First-principles data

Q: What does HSE06 (partly with r²SCAN force constants) + T-matrix and Boltzmann transport give for a Cu-for-Al substitution in B3 AlAs (q = -2, defect density 1×10²⁰ cm⁻³, without phonon-carrier scattering) (remark: the same calculation in r2SCAN missed its lab check on dopants that give free carriers; the defect's scattering is probably a little low)?
A: The lattice thermal conductivity at 300 K with defect scattering from force-constant changes only is 55.5 W/mK.

Task: estimate the PBEsol + Landauer transport result for Co at the Σ5 (210)[001] symmetric tilt grain boundary in fcc Cu (substituting for Cu, 3.5 solute atoms per nm²) (remark: the same calculation in r2SCAN missed its lab check on pure metals' clean boundaries; the solute hardly binds there; the solute's site lies off the boundary plane; the functionals differ widely on the added resistance; what a magnetic solute adds depends strongly on the functional).
Answer: spin-up RA product 0.338 fΩ m² and spin-down channel area-specific resistance 1.38 fΩ m²

Task: estimate the DD-PBE0 on HSE06 geometries result for an O interstitial in 2H-AlN (charge -1, spin 1/2, about Cs symmetry, nucleus: Al with 4 N at 1.84 to 1.89 Å, 3.68 Å from the atom with the most spin, mean of 2 alike) (remark: this charge is never the stable one).
Answer: quadrupole coupling constant C_Q(²⁷Al) -2.59 MHz and atomic spin population (Voronoi partitioning) 0.006 electrons

Task: estimate the transition-state theory on r²SCAN+rVV10 result for the reaction SiH2* → SiH* + H* (decomposition of an adsorbed fragment; the group's H moves to a surface Ge atom that is two bonds from its site) bridging the two atoms of one dimer (Ge and Ge) on otherwise clean Ge(001)-2×1 (2.56 nm² cell) (remark: this method missed its lab check on barriers).
Answer: decadic logarithm of the kinetic constant for passing over the barrier, k in s⁻¹, at 300 °C 1.7, decadic logarithm of the kinetic constant for passing over the barrier, k in s⁻¹, at 400 °C 3.4 and decadic logarithm of the kinetic constant for passing over the barrier, k in s⁻¹, at 500 °C 4.7